DFT results

1. VNi$_2$Pd$_6$ (#12): r2SCAN + SOC m$_{orb}$(V) for M ∥ b 0.015 μ_B, orbital moment of V with magnetisation in the [0.09 0 1] direction -0.009 μ_B, orbital moment of Ni with magnetisation in the [0.09 0 1] direction 0.074 μ_B
2. FeRuPt6 (C2/m): r2SCAN + SOC orbital moment of Fe with magnetisation in the [1 0.92 0.50] direction 0.078 μ_B, orbital moment of Ru with magnetisation in the [1 0.92 0.50] direction 0.049 μ_B, orbital moment of Fe with magnetisation in the [0.17 −0.72 1] direction 0.053 μ_B, orbital moment of Ru with magnetisation in the [0.17 −0.72 1] direction 0.066 μ_B
3. WMn$_2$Ni$_9$ (#123): r2SCAN + SOC μ$_{orb}$ of Mn (spins ∥ c) 0.016 μ_B, μ$_{orb}$ of Mn (spins ∥ a) 0.015 μ_B
4. Sc$_3$TiCo$_8$ (#160): r2SCAN + SOC μ$_{orb}$ of Ti (spins ∥ c) -0.033 μ_B, μ$_{orb}$ of Ti (spins ∥ a) -0.033 μ_B
5. C$_{12}$H$_{14}$MnN$_4$O$_{14}$ (#2): r2SCAN + SOC orbital moment of Mn with magnetisation in the [0.16 −0.71 1] direction -0.005 μ_B, orbital moment of Mn with magnetisation in the [0.01 1 0.27] direction -0.002 μ_B
6. Ba$_3$Mn$_2$HfO$_9$ (#194): r2SCAN + SOC μ$_{orb}$ of Mn (spins ∥ c) -0.015 μ_B, μ$_{orb}$ of Mn (spins ∥ a) -0.017 μ_B
7. RaLaZnRuO6 (Cm): r2SCAN + SOC orbital moment of Ru with magnetisation in the [0.11 1 0.46] direction -0.007 μ_B, orbital moment of Ru with magnetisation in the [0.51 −0.28 1] direction -0.007 μ_B
8. GdScO$_3$ (#148): r2SCAN + SOC μ$_{orb}$ of Gd (spins ∥ c) 0.016 μ_B, μ$_{orb}$ of Gd (spins ∥ a) 0.015 μ_B
9. VSiTe (P4/nmm): r2SCAN + SOC μ$_{orb}$ of V (spins ∥ c) 0.018 μ_B, V orbital moment for magnetization along [110] -0.011 μ_B
10. MnFe$_2$InC (#12): r2SCAN + SOC Mn orbital moment for magnetization along [401] 0.013 μ_B, Fe orbital moment for magnetization along [401] 0.058 μ_B, In orbital moment for magnetization along [401] -0.003 μ_B, m$_{orb}$(Mn) for M ∥ b 0.012 μ_B, m$_{orb}$(In) for M ∥ b 0.003 μ_B
11. FeNiSi (#62): r2SCAN + SOC m$_{orb}$(Fe) for M ∥ b 0.044 μ_B, μ$_{orb}$ of Fe (spins ∥ c) 0.042 μ_B
12. BaCoSn (P4/nmm): r2SCAN + SOC orbital moment of Ba with magnetisation in the [0 0.72 1] direction -0.004 μ_B, orbital moment of Co with magnetisation in the [0 0.72 1] direction 0.092 μ_B, μ$_{orb}$ of Ba (spins ∥ a) -0.001 μ_B